Calculated properties

crystal  space group  case  theory  remark  result
gas-phase dissociation SnMeF → SnF + CH3  -  -  B2GP-PLYP-D3(BJ)//ωB97X-D3(BJ)  not checked against measurements  bond dissociation energy D_0 2.37 eV
pseudomorphic niobium on zirconium (0001)  -  -  r²SCAN+rVV10  -  minimum principal heteroepitaxial strain from its own bcc (110) lattice (positive for tension) -1.8 %; major principal misfit strain vs its own bcc (110) (positive = tensile) 20.2 %; lattice mismatch strain of the film against fcc (111) at the same volume per atom (positive if the film is stretched) 10.2 %
appearance of O⁺ from gaseous WOS2 under electron impact (co-products: WS2 + 2 e⁻)  -  -  PBE0-D3(BJ)//ωB97X-D3(BJ)  not checked against measurements; a ground state's spin is unsure  reaction threshold energy from thermochemistry at 0 K 20.18 eV
gas-phase dissociative electron attachment e⁻ + GaMe2(OH2) → GaMe(OH2) + CH3⁻  -  -  r²SCAN-D4//ωB97X-D3(BJ)  not checked against measurements  reaction threshold energy from thermochemistry at 0 K 1.65 eV
Sr3Al2Ge2  Immm  cell setting with a < b < c  r²SCAN  -  lattice parameter along the a axis 4.235 Å; lattice constant b 4.868 Å; length of lattice vector c 19.238 Å
α-GeSe  Pnma  interstitial O, best-case growth conditions for incorporation, μ_O = -2.85 eV with the elemental standard state as zero  r²SCAN+rVV10 with HSE06 band edges  a lower state may be missing; not checked against measurements  ΔEf(q = 0) with the Fermi energy at the VBM 1.40 eV; ΔEf(q = -1) with the Fermi energy at the VBM 2.65 eV; ΔEf(q = -2) with the Fermi energy at the VBM 3.33 eV; formation energy for EF in the middle of the band gap 1.40 eV
a-Al2O3 with a surface OH coverage of 7.2 per nm²  -  reaction Mo(CO)6 → Mo(CO)5* + CO at a full inhibitor layer of isopropanol (bound by iPrOH + OH* → C3H7O* + H2O; 3.6 per nm²), lateral cell area 1.11 nm², under 10 Pa of gas  transition-state theory on HSE06-D3(BJ)//r²SCAN+rVV10  not checked against measurements; a surface atom is drawn up, over an unknown barrier; from a constrained structure, not a true saddle; one patch of a glass that a learned potential made; the final products' energy is unknown; the slab has a lower form; with estimated vibrations  lg(r_net / s⁻¹) per site, competing pathways excluded, T = 150 °C -51.8; lg(r_net / s⁻¹) per site, competing pathways excluded, T = 250 °C -42.0; lg(r_net / s⁻¹) per site, competing pathways excluded, T = 350 °C -35.3
bare tungsten(110)  -  tetrakis(dimethylamido)hafnium adsorbed on a full inhibitor layer of trimethoxy(phenyl)silane (bound by SiPh(OMe)3 → SiC9H13O3* + ½ H2; 1.3 per nm²), less one molecule per cell,, cell footprint 1.48 nm²  r²SCAN+rVV10  not checked against measurements  molecular adsorption energy (negative if bound) -2.85 eV
planar-constrained hexagonal h-Al0.67Sc0.33N with 8.33% of the cations replaced by B  -  in-plane lattice fixed to that of wurtzite (0001) at +2% biaxial strain, one Al28Sc16B4N48 special quasirandom structure  r²SCAN+rVV10  not checked against measurements  ΔE vs. wurtzite film 134.5 meV per formula unit
the gas-phase dissociation B(GeH3)Cl2⁺ → B(GeH3)Cl⁺ + Cl  -  -  ωB97M-V//ωB97X-D3(BJ)  not checked against measurements  dissociation energy D_0 2.32 eV
ZrSi2  Cmcm  substitutional Ge on the Zr site  LAK + defect scattering theory  not checked against measurements  direction-averaged residual resistivity per atomic percent in the dilute limit 19.8 μΩ cm per at.%
bare ruthenium(0001)  -  (1-ethyl-1,4-cyclohexadiene)(ethylbenzene)ruthenium adsorbed on a full inhibitor layer of ethanol (bound by EtOH → C2H5O* + ½ H2; 5.7 per nm²), less one molecule per cell,, cell footprint 1.57 nm²  transition-state theory on r²SCAN+rVV10  not checked against measurements; the inhibitors move aside, over an unknown barrier; with estimated vibrations  common logarithm of k_des in s⁻¹ for the molecularly adsorbed species leaving intact at 150 °C 12.6
bare Mo(110)  -  N atom (bonded to 2 H and C, and to Mo of the surface) of intact adsorbed BuNH2, coverage 0.89 per nm²  r²SCAN+rVV10  -  internuclear distance of the nitrogen-hydrogen bond 1.02 Å; internuclear distance of the nitrogen-carbon bond 1.48 Å; d(N–Mo_surf) 2.31 Å; height above the topmost non-hydrogen atom of the adsorbate-free surface 2.4 Å
second intermediate in the aqueous cleavage of the Si-Si bond of SiF3-SiH3 (a cluster model of silicon) by HF2⁻  -  3 further explicit waters, etchant at 1 mol/L, associative path; at this point: adduct  B3LYP-D4/C-PCM  -  length of the Si–Si bond to the leaving group 2.389 Å
appearance of H⁺ from gaseous SeHI under electron impact (co-products: SeI + 2 e⁻)  -  -  B2GP-PLYP-D3(BJ)//ωB97X-D3(BJ)  not checked against measurements  reaction threshold energy from thermochemistry at 0 K 16.42 eV
Rh  Fm-3m  freestanding 0.81-nm-diameter nanowire oriented along the [110] direction, temperature 300 K, axial current flow, 10 atoms in the 1D unit cell  RPBE on rescaled r²SCAN geometries  not checked against measurements; functionals differ widely on its moments  Sharvin conductance 9.77 G₀; ballistic electrical conductance divided by cross-section area 1.44 ×10¹⁵ S/m²; per-area ballistic conductance ratio (G/A)/(G/A)_bulk 0.638; σ/σ_bulk (same constant τ) 0.377; ratio of majority-spin to total ballistic conductance 50 %
aqueous-phase cathodic half-reaction [WO(OH)2(H2O)3]⁺ + H⁺ + e⁻ → [W(OH)3(H2O)3]⁺  -  -  ωB97M-V/SMD//B3LYP-D4 with 12 explicit outer waters  the method's mean absolute error on like measurements is 0.19 V  standard half-cell reduction potential versus SHE -0.72 V
gas-phase reaction GaMe2(NHEt) → GaMe2 + NHEt  -  -  a collision-limit estimate on CCSD(T)//PBE0-D3(BJ)  not checked against measurements  upper-bound log10 k(p→∞) at 200 °C, with k in s⁻¹ -21.9; upper-bound log10 k(p→∞) at 300 °C, with k in s⁻¹ -14.7; upper-bound log10 k(p→∞) at 400 °C, with k in s⁻¹ -9.7
gaseous CH2Br  -  name: bromomethyl radical  ωB97X-D3(BJ)  -  distance from the carbon centre to a ligand hydrogen atom 1.078 Å; C–Br interatomic distance 1.841 Å; Br-C-H bond angle 118 deg; ∠H–C–H 124 deg
isolated slab with 7 metal-atom layers built from bulk antipolar Pbca ZrO2 in the (100) orientation  -  clean slab, indexed to a 10.1 × 5.3 × 5.1 Å bulk cell  r²SCAN+rVV10  not checked against measurements  ⟨d_bond⟩ in cation layer 7 from the higher-E_vac face 2.088 Å
a-TiO2 with a surface OH coverage of 4.1 per nm²  -  reaction HfCp(OMe)3 → Hf(C5H5)(OMe)2* + OMe* (HfCp(OMe)3 = (cyclopentadienyl)trimethoxohafnium), lateral cell area 1.46 nm², under 10 Pa of gas  transition-state theory on ωB97M-V//r²SCAN+rVV10  r2SCAN+rVV10 missed its lab check on sticking probabilities; one patch of a glass that a learned potential made; the saddle may be that of another motion; with estimated vibrations  base-10 logarithm of the unimolecular rate constant from the adsorbed state in s⁻¹ at 250 °C 7.2
dissociation of adsorbed SiHI2 into SiI2* and H* on Si-terminated NiSi2(111)  -  -  harmonic transition-state theory on RPBE//rev-vdW-DF2  a reactant or product has no intact minimum  log10(k1/s⁻¹), forward step, T = 200 °C 7.1; log10(k1/s⁻¹), forward step, T = 300 °C 8.2; log10(k1/s⁻¹), forward step, T = 400 °C 9.0
intermediate IM2 in the attack of H3PO4 on Ga(OH)2(H2O)-AsH2 (a molecular model of GaAs) leading to Ga–As cleavage in water  -  6 further explicit waters, etchant at 1 mol/L, a path on which the metal first binds the new group; at this point: with the bond whole and a new group other than water on the metal  B3LYP-D4/C-PCM  -  Ga-As bond distance (bond to the leaving group) 2.491 Å
amorphous oxide with a metal composition of In:Ga:Zn = 3:1:2  -  O atom (bonded to 1 In and 2 Ga; 1.68 Å from the defect) at interstitial H (charge +1; as a hydroxyl; nearest metals In at 2.6 Å, In at 2.6 Å, In at 2.7 Å, Ga at 2.8 Å and Ga at 2.9 Å)  LAK on r²SCAN geometries  such values missed their lab check; a learned potential made the glass; the sign means little, as η is near 1  ¹⁷O QCC (C_Q) 3.54 MHz